Computed values

rVV10 gives a sheet of monoclinic InRhF6 (space group C2/m, monoclinic) (1 layer) a theoretical band gap of 1.43 eV.